Crystal  Space group  Functional  Remark  ΔH_mix from the I4/mmm end members In and Ga [meV/atom]
InGa7  I4/mmm  HISS  doubtful: it includes the strain energy of another functional's geometry  26.87